{"compound": "amorphous InGaZnO4 generated with a cooling rate of 270 K/ps", "system": "In atom (neighbours O at 2.06, 2.06 and 2.11 Å; H at 2.32 Å; nearest metal Ga at 2.72 Å; 2.11 Å from the defect) with the most spin in its sphere at an O vacancy holding one H (charge 0; as H on metal; the missing O was bonded to 2 In and 1 Ga; nearest metals In at 2.0 Å, In at 2.1 Å, Ga at 2.2 Å, Ga at 3.4 Å and In at 3.5 Å)", "method": "LAK on r²SCAN geometries", "remark": "a learned potential made the glass; the structure isn't a minimum in HSE06; this form is never the stable one in HSE06", "s-like net spin within the atom's PAW radius [electrons]": 0.102, "spin-up minus spin-down p occupancy of the atom's PAW sphere [electrons]": 0.092, "d spin density integrated over the atom's PAW sphere [electrons]": 0.003}